formula, case, theory, remark, thermochemical threshold Eth(0 K) [eV]
the gas-phase dissociative electron attachment e⁻ + CrO(OH) → Cr(OH) + O⁻, -, ωB97M-V//ωB97X-D3(BJ), "not checked against measurements; unsure, as CCSD(T) disagrees", 3.62
the gas-phase dissociative electron attachment e⁻ + MoO2(NMe2)2 → MoO2(NMe2) + NMe2⁻, -, B2GP-PLYP-D3(BJ)//ωB97X-D3(BJ), not checked against measurements, 3.08
gas-phase dissociative electron attachment e⁻ + HfF2(NMe2) → HfF(NMe2) + F⁻, -, r²SCAN-D4//ωB97X-D3(BJ), not checked against measurements, 3.93
gas-phase dissociative electron attachment e⁻ + SeMe(NCO) → Se(NCO) + CH3⁻, -, r²SCAN-D4//ωB97X-D3(BJ), not checked against measurements, 2.53
the gas-phase dissociative ionization e⁻ + nacnac → CH3NC(CH3)CHCCH3⁺ (rearranged) + NMe + 2 e⁻, "parent molecule: the neutral radical of the N,N'-dimethyl-2,4-pentanediiminato ligand", B2GP-PLYP-D3(BJ)//ωB97X-D3(BJ), not checked against measurements; spin-contaminated, 9.01
the gas-phase dissociative ionization e⁻ + furan → C4H3O (SMILES [c]1ccoc1) + H⁺ + 2 e⁻, -, PBE0-D3(BJ)//ωB97X-D3(BJ), -, 18.63
"dissociative electron ionisation of an isolated TeO2(OH)2 molecule into TeO(OH)2⁺, atomic oxygen and 2 outgoing electrons", -, r²SCAN-D4//ωB97X-D3(BJ), not checked against measurements, 12.15
the gas-phase ion-pair formation e⁻ + TaF2Cl3 → TaF2Cl2⁺ + Cl⁻ + e⁻, -, PBE0-D3(BJ)//ωB97X-D3(BJ), not checked against measurements, 7.82
gas-phase ion-pair formation e⁻ + AlH2(OEt) → AlH(OEt)⁺ + H⁻ + e⁻, -, r²SCAN-D4//ωB97X-D3(BJ), not checked against measurements, 9.63
gas-phase reaction e + ScOCl → ScCl + O⁺ + 2e, -, PBE0-D3(BJ)//ωB97X-D3(BJ), not checked against measurements; a ground state's spin is unsure, 20.78
the gas-phase dissociative ionization e⁻ + NiClBr → NiCl + Br⁺ + 2 e⁻, -, ωB97M-V//ωB97X-D3(BJ), not checked against measurements; an electronic state is unsure, 14.81
electron attachment to an isolated Lu(OH)3 molecule with dissociation into neutral Lu(OH)2 and the OH⁻ anion, -, PBE0-D3(BJ)//ωB97X-D3(BJ), not checked against measurements, 3.35
the gas-phase dissociative electron attachment e⁻ + CoClBr → CoCl + Br⁻, -, ωB97M-V//ωB97X-D3(BJ), not checked against measurements, 0.27
electron attachment to an isolated Sb(NH2)2 molecule with dissociation into neutral Sb(NH2) and the NH2⁻ anion, -, r²SCAN-D4//ωB97X-D3(BJ), not checked against measurements; a ground state's spin is unsure, 1.95
gas-phase dissociative ionization e⁻ + TiPhCl3 → TiCl3 + Ph⁺ + 2 e⁻, -, ωB97M-V//ωB97X-D3(BJ), not checked against measurements, 10.57
the gas-phase dissociative electron attachment e⁻ + Ir(OH) → Ir + OH⁻, -, PBE0-D3(BJ)//ωB97X-D3(BJ), not checked against measurements, 1.64